formula  space group  case  theory  net magnetic moment μ [μ_B/atom]
Fe3Ni2  Immm  (001) surface, 13.1 Å film  PBEsol  1.83